Computed values

According to r²SCAN+SOC, BiVNbTi (I4/mmm) (+0.5% biaxial strain in the (100) plane) has a computed bandgap of 0.0 eV.
At the HISS level, VSTe (R-3m) shows a computed bandgap of 0.0 eV.
According to HISS, Al<sub>2</sub>Pt<sub>2</sub>La (P4/mmm) has a computed bandgap of 0.0 eV.
At the DFT-PBEsol level, La<sub>2</sub>MgCa (Fm-3m) shows a computed bandgap of 0.0 eV.
At the HISS level, SnAu<sub>2</sub>MgCa (I-4m2) (on the lattice of SrMgAu2Sn) shows a computed bandgap of 0.0 eV.
At the DFT-HSE06 level, Ir<sub>2</sub>HfSc (I4/mmm) shows a computed bandgap of 0.0 eV.
At the HISS level, aluminum tetraoxycarbide (Cmc2<sub>1</sub>) (+0.5% biaxial strain in the (001) plane) shows a computed bandgap of 5.9 eV.
According to N12-SX, CsC2O2 (C2/m) (-1.2% uniaxial strain along [010]) has a computed bandgap of 4.3 eV.
According to PBE0+SOC, AlGa<sub>2</sub>InSb<sub>2</sub>As<sub>2</sub> (Cm) has a computed bandgap of 1.3 eV.
According to DFT-HSE06, full-Heusler AlFeCo<sub>2</sub> (-1% biaxial strain in the (001) plane) has a computed bandgap of 0.0 eV.
At the SOGGA11-X level, SrPdBr6 (R-3m) shows a computed bandgap of 2.8 eV.
According to DFT-HSE06, alumina (R3m) (-1.5% biaxial strain in the (0001) plane) has a computed bandgap of 6.4 eV. Measurements on unstrained Al2O3 (phase not stated) find a band gap of 8.8 eV (approximate).